{"formula": "orthorhombic Hf3RuIr2", "sg": "No. 65", "xc": "DFT-r2SCAN", "magnetisation μ0M [T]": 0.057, "spin polarization at EF [%]": 15}
{"formula": "Sr9Sn3N2", "sg": "P-3m1", "xc": "DFT-r2SCAN", "magnetisation μ0M [T]": 0.022, "spin polarization at EF [%]": 25}
{"formula": "hexagonal Y5CuBi3", "sg": "No. 189", "xc": "r²SCAN+rVV10", "magnetisation μ0M [T]": 0.11, "spin polarization at EF [%]": 19}
{"formula": "monoclinic Ba3PtO6", "sg": "No. 12", "xc": "DFT-r2SCAN", "magnetisation μ0M [T]": 0.14, "spin polarization at EF [%]": -100}
{"formula": "Ti7W6O30", "sg": "P1", "xc": "r²SCAN+U", "magnetisation μ0M [T]": 0.011}
{"formula": "Ti3PdO", "sg": "I4/mcm", "xc": "DFT-r2SCAN", "magnetisation μ0M [T]": 0.23, "spin polarization at EF [%]": 19}
{"formula": "orthorhombic Zr4Co3Ru", "sg": "No. 47", "xc": "DFT-r2SCAN", "magnetisation μ0M [T]": 0.27, "spin polarization at EF [%]": 58}
{"formula": "tetragonal LaYGe", "sg": "No. 139", "xc": "DFT-r2SCAN", "magnetisation μ0M [T]": 0.13, "spin polarization at EF [%]": 44}
{"formula": "MnNi3Zn2", "sg": "P4/mmm", "xc": "DFT-r2SCAN", "magnetisation μ0M [T]": 0.85, "spin polarization at EF [%]": -2}
{"formula": "tetragonal ScCo4Ge2", "sg": "No. 136", "xc": "DFT-r2SCAN", "magnetisation μ0M [T]": 0.77, "spin polarization at EF [%]": -36}
{"formula": "orthorhombic Sc2MgZr4", "sg": "No. 65", "xc": "DFT-r2SCAN", "magnetisation μ0M [T]": 0.053, "spin polarization at EF [%]": -11}
{"formula": "Sr2Pd7", "sg": "R-3m", "xc": "DFT-r2SCAN", "magnetisation μ0M [T]": 0.028, "spin polarization at EF [%]": 11}
{"formula": "orthorhombic La2MnGe3", "sg": "No. 25", "xc": "DFT-r2SCAN", "magnetisation μ0M [T]": 0.29, "spin polarization at EF [%]": 5}
{"formula": "tetragonal NiPd4Zn3", "sg": "No. 123", "xc": "DFT-r2SCAN", "magnetisation μ0M [T]": 0.073, "spin polarization at EF [%]": -39}
{"formula": "orthorhombic MnTeBr", "sg": "No. 59", "xc": "r²SCAN+rVV10", "magnetisation μ0M [T]": 0.59, "spin polarization at EF [%]": 87}
{"formula": "monoclinic CuPtO4", "sg": "No. 14", "xc": "DFT-r2SCAN", "magnetisation μ0M [T]": 0.19, "spin polarization at EF [%]": -93}